Pca2₁ ZrO₂ with Y on 6.25% and V on 6.25% of the cation sites, fully relaxed, one Zr₂₈Y₂V₂O₆₄ special quasirandom structure (SQS), single-domain, x_1 along the long axis and x_3 along P, with P referenced to fluorite by GGA-PBEsol (remark: not checked against measurements) => elastic modulus C11 301 GPa, elastic modulus C22 340 GPa, elastic modulus C33 349 GPa, elastic modulus C23 119 GPa, elastic modulus C13 97 GPa, elastic modulus C12 116 GPa
interstitial O in amorphous In-Ga-Zn oxide (In:Ga:Zn = 2:1:2), at a site where it rests at charge 0 as a peroxide ion, with O bonded to Ga at 2.12 Å, In at 2.23 Å, and O bonded to Ga at 1.94 Å, Zn at 1.97 Å by HSE (remark: a learned potential made the glass; not checked against measurements, and a related check on crystals missed; one site in one model) => (0/2-) CTL above the VBM 1.41 eV
h-BN (P6₃/mmc), B(N)–B(N), at the measured lattice, charge +1, spin 1/2, about Cs symmetry, nucleus: N with 3 B at 1.33 to 1.44 Å, 2.73 Å from the atom with the most spin by HSE => isotropic part of the nitrogen-14 hyperfine tensor 3.11 MHz, ¹⁴N dipolar HFCC A_dip (A∥ = A_iso + 2A_dip) 5.20 MHz, e²Qq/h (¹⁴N) -1.12 MHz, asymmetry parameter of the electric-field-gradient (EFG) tensor 0.54, Voronoi spin population of the atom 0.093 electrons, spin-up minus spin-down s occupation in the atom's PAW sphere 0.002 electrons
lone Ir atom adsorbed on Au(111) with both in-plane lattice constants expanded by 1.5% by RPBE (remark: the same calculation in r2SCAN+rVV10 missed its lab check on metal adatoms; functionals disagree on its spin) => energy change on adsorbing an isolated atom on the surface (negative if bound) -3.188 eV